Q: What does r2SCAN give for Sr2ScAlS5 (space group Cmc21)?
A: The lattice vibrational free energy at 50 K is 39 meV atom⁻¹, the lattice vibrational free energy at 100 K is 36 meV atom⁻¹, the lattice vibrational free energy at 200 K is 21 meV atom⁻¹, the lattice vibrational free energy at 298 K is -5 meV atom⁻¹, the lattice vibrational free energy at 600 K is -124 meV atom⁻¹ and the lattice vibrational free energy at 1000 K is -341 meV atom⁻¹.

Q: What does r2SCAN give for the zirconium tin oxide ZrSnO4 (space group C2/c)?
A: The lattice vibrational free energy at 50 K is 70 meV atom⁻¹, the lattice vibrational free energy at 100 K is 68 meV atom⁻¹, the lattice vibrational free energy at 200 K is 61 meV atom⁻¹, the lattice vibrational free energy at 298 K is 46 meV atom⁻¹, the lattice vibrational free energy at 600 K is -35 meV atom⁻¹ and the lattice vibrational free energy at 1000 K is -197 meV atom⁻¹.

Q: What does r2SCAN give for the silver platinum fluoride Ag6PtF12 (space group R-3)?
A: The lattice vibrational free energy at 50 K is 36 meV atom⁻¹, the lattice vibrational free energy at 100 K is 31 meV atom⁻¹, the lattice vibrational free energy at 200 K is 10 meV atom⁻¹, the lattice vibrational free energy at 298 K is -21 meV atom⁻¹, the lattice vibrational free energy at 600 K is -158 meV atom⁻¹ and the lattice vibrational free energy at 1000 K is -397 meV atom⁻¹.

Q: What does r2SCAN give for Cu2AlSe2S (space group Cc)?
A: The lattice vibrational free energy at 50 K is 35 meV atom⁻¹, the lattice vibrational free energy at 100 K is 32 meV atom⁻¹, the lattice vibrational free energy at 200 K is 13 meV atom⁻¹, the lattice vibrational free energy at 298 K is -15 meV atom⁻¹, the lattice vibrational free energy at 600 K is -144 meV atom⁻¹ and the lattice vibrational free energy at 1000 K is -374 meV atom⁻¹.